Relaxed structures from a DFT study of these cases:
- the reaction Al(CH3CN)* + CH3CN(g) → Al(CH3CN)2* at the added Al atom (originally bonded to 5 F) on α-AlF3(01-12) with one added AlF3 unit
- the reaction Al(CH3CN)2* + 3 F* → AlF3(CH3CN)2(g) at the added Al atom (originally bonded to 5 F) on α-AlF3(01-12) with one added AlF3 unit
- the reaction Al* + 3 F* → AlF3(g) at the added Al atom (originally bonded to 5 F) on α-AlF3(01-12) with one added AlF3 unit
- the reaction Al* + 3 F* + 2 CH3CN(g) → AlF3(CH3CN)2(g) at the added Al atom (originally bonded to 5 F) on α-AlF3(01-12) with one added AlF3 unit
- the etch reaction AlF3(s) + 2 CH3CN(g) → AlF3(CH3CN)2(g) of bulk AlF3 (R-3c)
- the added Al atom (originally bonded to 5 F) carrying 1 CH3CN on α-AlF3(01-12) with one added AlF3 unit
- the added Al atom (originally bonded to 5 F) carrying 2 CH3CN on α-AlF3(01-12) with one added AlF3 unit

They can include metastable forms and reference structures, such as a clean host or a free molecule. Learned potentials proposed many of the starting structures, and made any amorphous part.

A slab (Al49C4F147H6N2), relaxed in r2SCAN+rVV10 with the first 56 atoms held:
208
Lattice="13.872 0 0 0.5614 13.8607 0 0 0 32.5" pbc="T T F"
F 6.68 0.451 6
F 13.616 0.451 6.001
F 3.353 3.916 6
F 10.285 3.914 6.001
F 6.958 7.379 6.001
F 13.898 7.383 6
F 3.633 10.847 6
F 10.57 10.849 6.001
F 1.965 0.369 7.363
F 8.901 0.369 7.363
F 3.991 1.794 7.396
F 10.927 1.794 7.397
F 5.574 3.834 7.363
F 12.509 3.834 7.362
F 0.663 5.26 7.395
F 7.6 5.259 7.396
F 2.246 7.3 7.363
F 9.181 7.299 7.362
F 4.272 8.725 7.396
F 11.207 8.725 7.395
F 5.854 10.765 7.363
F 12.791 10.765 7.363
F 0.944 12.19 7.396
F 7.88 12.19 7.396
Al 0.153 0.141 7.579
Al 7.089 0.141 7.579
Al 3.762 3.606 7.579
Al 10.697 3.606 7.58
Al 0.434 7.072 7.579
Al 7.37 7.071 7.579
Al 4.042 10.536 7.579
Al 10.978 10.537 7.579
Al 3.605 0.18 7.966
Al 10.541 0.18 7.967
Al 0.277 3.646 7.966
Al 7.214 3.645 7.967
Al 3.886 7.111 7.966
Al 10.822 7.111 7.965
Al 0.559 10.576 7.966
Al 7.494 10.576 7.966
F 6.93 1.913 8.076
F 13.866 1.913 8.076
F 2.002 3.298 8.083
F 8.938 3.297 8.086
F 3.603 5.378 8.076
F 10.539 5.378 8.075
F 5.611 6.763 8.085
F 12.546 6.763 8.082
F 7.211 8.843 8.075
F 14.147 8.843 8.077
F 2.283 10.227 8.084
F 9.219 10.228 8.083
F 3.883 12.308 8.076
F 10.819 12.308 8.077
F 5.891 13.693 8.084
F 12.827 13.693 8.084
F 11.08 3.343 9.42
F 0.814 6.795 9.412
F 7.75 6.808 9.424
F 4.422 10.256 9.419
F 11.351 10.27 9.422
F 8.037 13.732 9.417
F 4.129 3.355 9.451
F 1.07 13.756 9.461
F 3.294 0.614 9.605
F 10.248 0.609 9.619
F 6.904 4.076 9.614
F 13.849 4.057 9.619
F 3.57 7.526 9.617
F 10.5 7.538 9.613
F 7.176 11.001 9.614
F 14.113 10.993 9.613
F 4.572 12.396 10.838
F 5.471 0.601 10.853
F 0.671 2.01 10.938
F 7.617 2.019 10.874
F 2.137 4.06 10.924
F 9.071 4.078 10.864
F 4.274 5.479 10.927
F 11.208 5.491 10.882
F 5.735 7.529 10.872
F 12.666 7.532 10.866
F 0.941 8.934 10.851
F 7.88 8.952 10.885
F 2.411 10.98 10.874
F 9.34 10.997 10.877
F 11.491 12.415 10.886
F 12.399 0.6 10.96
Al 7.214 0.283 11.13
Al 10.818 3.747 11.133
Al 0.548 7.203 11.12
Al 7.485 7.211 11.137
Al 4.159 10.671 11.131
Al 11.096 10.678 11.136
Al 0.286 0.266 11.23
Al 3.887 3.732 11.201
Al 3.756 0.264 11.316
Al 7.36 3.749 11.345
Al 4.021 7.21 11.35
Al 10.955 7.218 11.347
Al 0.694 10.66 11.345
Al 7.626 10.684 11.348
Al 10.68 0.287 11.358
Al 0.417 3.741 11.354
F 3.507 2.015 11.62
F 10.418 2.054 11.614
F 5.619 3.407 11.612
F 12.528 3.431 11.61
F 7.105 5.514 11.617
F 14.03 5.514 11.596
F 2.265 6.895 11.617
F 9.202 6.896 11.618
F 3.775 8.976 11.614
F 10.702 8.979 11.614
F 12.806 10.34 11.606
F 5.875 10.354 11.617
F 7.38 12.446 11.614
F 14.317 12.407 11.618
F 2.586 13.775 11.597
F 9.482 13.818 11.601
F 6.922 0.752 12.88
F 3.62 4.165 12.946
F 10.516 4.224 12.872
F 7.173 7.689 12.875
F 14.095 7.661 12.857
F 3.852 11.148 12.878
F 10.77 11.14 12.874
F 0.058 0.675 12.968
F 1.09 10.298 13.045
F 4.791 13.769 13.006
F 10.982 0.008 13.084
F 0.772 3.535 13.075
F 7.798 3.477 13.054
F 4.429 6.985 13.072
F 11.337 6.959 13.076
F 8.004 10.42 13.076
F 4.333 2.09 14.22
F 1.237 12.436 14.225
F 2.221 0.681 14.261
F 5.788 4.162 14.31
F 11.185 2.158 14.415
F 7.9 5.643 14.394
F 2.394 7.586 14.402
F 9.327 7.609 14.446
F 11.468 9.084 14.446
F 12.929 11.022 14.364
F 5.989 11.062 14.438
F 8.13 12.562 14.416
Al 7.308 0.443 14.535
Al 10.907 3.892 14.517
F 12.647 4.137 14.504
F 0.937 5.622 14.491
Al 0.648 7.357 14.493
Al 7.584 7.369 14.52
F 4.535 9.101 14.474
Al 11.193 10.827 14.518
Al 4.245 10.851 14.531
F 9.05 0.64 14.561
Al 0.477 0.316 14.726
Al 3.9 0.421 14.749
Al 4.071 3.835 14.651
Al 10.857 0.395 14.921
Al 0.557 3.831 14.897
Al 7.489 3.898 14.881
Al 4.157 7.327 14.888
Al 11.088 7.34 14.914
Al 0.826 10.811 14.863
Al 7.762 10.813 14.908
F 12.59 0.037 14.999
F 5.671 0.12 15.127
F 0.212 2.089 15.069
F 7.157 2.096 15.119
F 2.343 3.505 15.056
F 9.287 3.57 15.106
F 10.762 5.545 15.122
F 3.836 5.558 15.087
F 5.961 7.041 15.114
F 12.894 7.032 15.096
F 0.532 8.985 15.128
F 7.443 9.014 15.132
F 2.639 10.516 15.132
F 9.558 10.502 15.092
F 4.144 12.523 15.153
F 11.062 12.451 15.17
F 1.51 13.814 16.305
F 3.647 1.022 16.42
F 4.453 3.357 16.352
F 10.686 0.829 16.536
F 0.351 4.227 16.533
F 7.217 4.329 16.468
F 3.836 7.699 16.502
F 10.828 7.72 16.518
F 0.476 11.154 16.459
F 7.48 11.223 16.499
Al 3.631 2.41 17.622
H 12.706 1.232 17.719
H 2.341 7.19 17.839
H 0.773 6.299 17.944
N 1.889 1.807 18.152
N 3.011 4.186 18.219
C 0.834 1.368 18.267
C 2.458 5.188 18.299
H 14.003 13.611 18.331
C 1.763 6.437 18.385
C 13.394 0.832 18.47
F 4.718 1.931 18.752
H 1.655 6.736 19.428
H 13.037 1.088 19.468

A slab (Al49C4F147H6N2), relaxed in r2SCAN+rVV10 with the first 56 atoms held:
208
Lattice="13.872 0 0 0.5614 13.8607 0 0 0 32.5" pbc="T T F"
F 6.68 0.451 6
F 13.616 0.451 6.001
F 3.353 3.916 6
F 10.285 3.914 6.001
F 6.958 7.379 6.001
F 13.898 7.383 6
F 3.633 10.847 6
F 10.57 10.849 6.001
F 1.965 0.369 7.363
F 8.901 0.369 7.363
F 3.991 1.794 7.396
F 10.927 1.794 7.397
F 5.574 3.834 7.363
F 12.509 3.834 7.362
F 0.663 5.26 7.395
F 7.6 5.259 7.396
F 2.246 7.3 7.363
F 9.181 7.299 7.362
F 4.272 8.725 7.396
F 11.207 8.725 7.395
F 5.854 10.765 7.363
F 12.791 10.765 7.363
F 0.944 12.19 7.396
F 7.88 12.19 7.396
Al 0.153 0.141 7.579
Al 7.089 0.141 7.579
Al 3.762 3.606 7.579
Al 10.697 3.606 7.58
Al 0.434 7.072 7.579
Al 7.37 7.071 7.579
Al 4.042 10.536 7.579
Al 10.978 10.537 7.579
Al 3.605 0.18 7.966
Al 10.541 0.18 7.967
Al 0.277 3.646 7.966
Al 7.214 3.645 7.967
Al 3.886 7.111 7.966
Al 10.822 7.111 7.965
Al 0.559 10.576 7.966
Al 7.494 10.576 7.966
F 6.93 1.913 8.076
F 13.866 1.913 8.076
F 2.002 3.298 8.083
F 8.938 3.297 8.086
F 3.603 5.378 8.076
F 10.539 5.378 8.075
F 5.611 6.763 8.085
F 12.546 6.763 8.082
F 7.211 8.843 8.075
F 14.147 8.843 8.077
F 2.283 10.227 8.084
F 9.219 10.228 8.083
F 3.883 12.308 8.076
F 10.819 12.308 8.077
F 5.891 13.693 8.084
F 12.827 13.693 8.084
F 11.078 3.344 9.42
F 4.132 3.353 9.445
F 0.812 6.802 9.418
F 7.752 6.805 9.42
F 4.423 10.253 9.418
F 11.351 10.271 9.424
F 8.038 13.731 9.417
F 1.067 13.759 9.467
F 3.292 0.614 9.603
F 10.25 0.607 9.621
F 6.901 4.077 9.613
F 13.842 4.058 9.616
F 3.569 7.525 9.618
F 10.504 7.539 9.614
F 7.178 11.003 9.614
F 14.116 10.989 9.616
F 4.572 12.393 10.834
F 5.471 0.598 10.851
F 0.667 2.011 10.943
F 7.616 2.018 10.872
F 2.135 4.06 10.907
F 9.066 4.077 10.86
F 4.277 5.478 10.922
F 11.206 5.492 10.883
F 5.735 7.524 10.869
F 12.668 7.539 10.88
F 0.945 8.936 10.869
F 7.881 8.952 10.88
F 2.412 10.98 10.877
F 9.341 10.997 10.88
F 11.492 12.415 10.891
F 12.399 0.603 10.967
Al 7.214 0.281 11.129
Al 10.813 3.748 11.132
Al 0.551 7.206 11.133
Al 7.486 7.209 11.129
Al 4.16 10.668 11.13
Al 11.097 10.678 11.139
Al 0.285 0.267 11.242
Al 3.884 3.73 11.189
Al 3.754 0.262 11.31
Al 0.412 3.745 11.347
Al 7.357 3.747 11.343
Al 10.957 7.22 11.348
Al 7.628 10.683 11.346
Al 10.681 0.288 11.363
Al 4.02 7.207 11.351
Al 0.695 10.664 11.353
F 3.507 2.014 11.614
F 10.414 2.056 11.613
F 5.617 3.407 11.609
F 12.522 3.436 11.61
F 7.107 5.512 11.618
F 14.026 5.517 11.591
F 2.268 6.89 11.622
F 9.201 6.897 11.617
F 3.779 8.973 11.614
F 10.699 8.98 11.617
F 12.807 10.34 11.61
F 5.878 10.352 11.615
F 7.381 12.445 11.616
F 14.317 12.409 11.624
F 2.587 13.774 11.597
F 9.483 13.818 11.602
F 6.921 0.754 12.878
F 3.616 4.169 12.929
F 10.492 4.225 12.869
F 7.163 7.689 12.863
F 14.117 7.657 12.879
F 3.857 11.136 12.878
F 10.773 11.138 12.879
F 0.064 0.659 12.982
F 4.785 13.757 12.996
F 10.988 0.015 13.089
F 7.792 3.473 13.057
F 0.774 3.55 13.059
F 4.416 6.984 13.079
F 11.346 6.958 13.075
F 1.089 10.327 13.057
F 8.007 10.416 13.075
F 4.323 2.078 14.206
F 2.219 0.675 14.285
F 5.778 4.144 14.312
F 1.252 12.459 14.297
F 11.177 2.169 14.425
F 7.903 5.635 14.404
F 9.329 7.608 14.403
F 5.993 11.048 14.435
F 12.929 11.037 14.382
F 8.141 12.556 14.425
Al 7.315 0.439 14.529
F 9.049 0.652 14.535
Al 10.898 3.899 14.511
F 12.633 4.161 14.464
F 0.925 5.63 14.488
Al 0.642 7.363 14.53
Al 7.592 7.367 14.497
F 2.397 7.585 14.48
F 4.541 9.085 14.491
F 11.471 9.088 14.456
Al 4.247 10.835 14.531
Al 11.195 10.832 14.525
Al 4.043 3.82 14.627
Al 3.903 0.4 14.734
Al 0.472 0.341 14.771
Al 10.854 0.401 14.929
Al 0.547 3.848 14.877
Al 7.478 3.893 14.879
Al 4.163 7.313 14.905
Al 11.085 7.343 14.91
Al 0.829 10.82 14.886
Al 7.765 10.807 14.907
F 12.583 0.044 15.019
F 0.178 2.115 15.024
F 2.326 3.516 15.024
F 5.679 0.106 15.099
F 7.154 2.093 15.135
F 9.273 3.58 15.121
F 3.852 5.541 15.089
F 10.748 5.548 15.121
F 5.98 7.021 15.108
F 12.88 7.04 15.114
F 0.516 9.001 15.131
F 7.449 9.002 15.13
F 2.643 10.5 15.132
F 9.559 10.496 15.095
F 4.147 12.505 15.144
F 11.049 12.457 15.168
F 4.436 3.332 16.327
F 0.927 0.107 16.384
F 3.709 0.959 16.411
F 10.642 0.835 16.535
F 0.305 4.2 16.514
F 7.172 4.337 16.475
F 3.945 7.657 16.542
F 10.766 7.711 16.507
F 0.494 11.17 16.478
F 7.476 11.196 16.503
Al 4.069 2.244 17.666
H 13.078 2.489 17.687
H 13.343 0.767 18.062
H 5.044 6.876 18.136
C 1.111 1.994 18.231
N 2.244 2.174 18.163
C 13.576 1.79 18.361
F 5.21 1.363 18.458
H 6.599 6.048 18.45
N 4.404 3.904 18.726
C 4.924 4.927 18.792
C 5.579 6.198 18.812
H 13.267 1.983 19.389
H 5.595 6.607 19.822

A slab (Al49C4F147H6N2), relaxed in r2SCAN+rVV10 with the first 56 atoms held:
208
Lattice="13.872 0 0 0.5614 13.8607 0 0 0 32.5" pbc="T T F"
F 6.68 0.451 6
F 13.616 0.451 6.001
F 3.353 3.916 6
F 10.285 3.914 6.001
F 6.958 7.379 6.001
F 13.898 7.383 6
F 3.633 10.847 6
F 10.57 10.849 6.001
F 1.965 0.369 7.363
F 8.901 0.369 7.363
F 3.991 1.794 7.396
F 10.927 1.794 7.397
F 5.574 3.834 7.363
F 12.509 3.834 7.362
F 0.663 5.26 7.395
F 7.6 5.259 7.396
F 2.246 7.3 7.363
F 9.181 7.299 7.362
F 4.272 8.725 7.396
F 11.207 8.725 7.395
F 5.854 10.765 7.363
F 12.791 10.765 7.363
F 0.944 12.19 7.396
F 7.88 12.19 7.396
Al 0.153 0.141 7.579
Al 7.089 0.141 7.579
Al 3.762 3.606 7.579
Al 10.697 3.606 7.58
Al 0.434 7.072 7.579
Al 7.37 7.071 7.579
Al 4.042 10.536 7.579
Al 10.978 10.537 7.579
Al 3.605 0.18 7.966
Al 10.541 0.18 7.967
Al 0.277 3.646 7.966
Al 7.214 3.645 7.967
Al 3.886 7.111 7.966
Al 10.822 7.111 7.965
Al 0.559 10.576 7.966
Al 7.494 10.576 7.966
F 6.93 1.913 8.076
F 13.866 1.913 8.076
F 2.002 3.298 8.083
F 8.938 3.297 8.086
F 3.603 5.378 8.076
F 10.539 5.378 8.075
F 5.611 6.763 8.085
F 12.546 6.763 8.082
F 7.211 8.843 8.075
F 14.147 8.843 8.077
F 2.283 10.227 8.084
F 9.219 10.228 8.083
F 3.883 12.308 8.076
F 10.819 12.308 8.077
F 5.891 13.693 8.084
F 12.827 13.693 8.084
F 11.076 3.342 9.42
F 0.81 6.806 9.419
F 7.749 6.807 9.425
F 4.425 10.251 9.414
F 11.351 10.271 9.425
F 8.047 13.724 9.407
F 4.129 3.358 9.458
F 1.067 13.759 9.469
F 3.274 0.627 9.594
F 10.245 0.607 9.619
F 6.901 4.079 9.613
F 13.851 4.054 9.619
F 3.575 7.522 9.62
F 10.502 7.539 9.613
F 7.18 11.002 9.615
F 14.112 10.989 9.616
F 5.467 0.594 10.813
F 4.566 12.396 10.81
F 7.619 2.02 10.862
F 2.141 4.062 10.926
F 9.065 4.073 10.862
F 4.279 5.477 10.933
F 11.204 5.491 10.881
F 5.738 7.527 10.878
F 12.665 7.54 10.876
F 0.943 8.941 10.872
F 7.878 8.952 10.89
F 2.409 10.98 10.873
F 9.342 10.998 10.886
F 11.488 12.415 10.888
F 12.399 0.604 10.955
F 0.667 2.008 10.954
Al 7.212 0.283 11.108
Al 10.815 3.747 11.132
Al 0.548 7.207 11.135
Al 7.485 7.208 11.139
Al 4.158 10.67 11.121
Al 11.099 10.677 11.139
Al 0.281 0.268 11.249
Al 3.887 3.734 11.217
Al 3.749 0.266 11.284
Al 7.357 3.748 11.343
Al 10.956 7.218 11.348
Al 7.628 10.683 11.347
Al 10.683 0.288 11.357
Al 0.416 3.746 11.355
Al 4.021 7.207 11.357
Al 0.694 10.665 11.353
F 3.513 2.011 11.62
F 10.416 2.053 11.616
F 5.624 3.402 11.618
F 12.522 3.435 11.607
F 7.11 5.51 11.626
F 14.022 5.519 11.59
F 2.265 6.895 11.618
F 9.202 6.896 11.616
F 3.779 8.978 11.611
F 10.699 8.98 11.617
F 12.807 10.342 11.617
F 5.877 10.362 11.616
F 7.382 12.449 11.611
F 14.315 12.408 11.624
F 2.586 13.775 11.598
F 9.48 13.823 11.604
F 6.88 0.769 12.842
F 10.481 4.22 12.866
F 7.178 7.677 12.882
F 14.102 7.672 12.873
F 10.787 11.142 12.882
F 3.856 11.164 12.861
F 0.038 0.636 12.995
F 3.649 4.16 12.968
F 4.797 13.756 12.964
F 11.026 0.011 13.078
F 0.789 3.544 13.056
F 7.778 3.475 13.068
F 11.335 6.95 13.075
F 4.426 6.97 13.073
F 1.078 10.346 13.069
F 8.011 10.414 13.077
F 4.328 2.085 14.221
F 2.208 0.663 14.263
F 1.218 12.467 14.349
F 9.046 0.653 14.406
F 11.193 2.167 14.444
F 5.785 4.128 14.404
F 12.638 4.177 14.384
F 0.941 5.634 14.445
F 2.396 7.6 14.403
F 9.323 7.595 14.429
F 4.56 9.098 14.4
F 11.463 9.085 14.426
F 6.004 11.064 14.435
F 8.154 12.553 14.394
Al 7.312 0.426 14.467
Al 10.921 3.905 14.502
F 7.887 5.629 14.474
Al 0.653 7.358 14.518
Al 7.582 7.37 14.528
Al 4.26 10.83 14.503
Al 11.192 10.825 14.527
F 12.931 11.029 14.475
Al 3.9 0.401 14.67
Al 4.035 3.829 14.709
Al 0.452 0.365 14.799
Al 10.831 0.406 14.901
Al 0.539 3.861 14.881
Al 7.495 3.876 14.889
Al 4.15 7.332 14.899
Al 11.093 7.339 14.911
Al 0.846 10.806 14.904
Al 7.768 10.809 14.906
F 0.165 2.125 15.002
F 2.312 3.511 15.04
F 5.681 0.097 15.069
F 12.555 0.068 15.091
F 7.186 2.049 15.143
F 9.295 3.563 15.106
F 10.758 5.544 15.135
F 3.845 5.562 15.11
F 5.966 7.044 15.115
F 12.887 7.044 15.099
F 0.531 8.998 15.141
F 7.453 9.018 15.147
F 2.662 10.502 15.121
F 9.56 10.496 15.108
F 4.15 12.509 15.118
F 11.031 12.464 15.146
F 0.951 0.14 16.403
F 3.696 0.951 16.352
F 4.374 3.319 16.412
F 10.432 0.819 16.493
F 7.275 4.191 16.53
F 0.232 4.271 16.473
F 10.795 7.742 16.504
F 3.876 7.797 16.479
F 0.591 11.143 16.529
F 7.492 11.265 16.492
H 8.826 1.572 17.628
Al 3.891 2.116 17.688
H 1.574 12.229 18.035
N 5.734 1.87 18.157
C 6.873 1.988 18.256
H 8.525 3.19 18.297
C 8.288 2.13 18.404
F 3.115 3.223 18.628
N 3.083 0.613 18.698
C 2.796 13.707 18.821
C 1.748 12.746 18.985
H 0.83 13.27 19.252
H 8.593 1.759 19.384
H 2.015 12.037 19.77
